Simulation summary

Co2Si2TaTi (Amm2), (010) in-plane biaxial strain of -2.4%; DFT-r2SCAN (remark: without LO-TO splitting); top optical phonon 440 cm⁻¹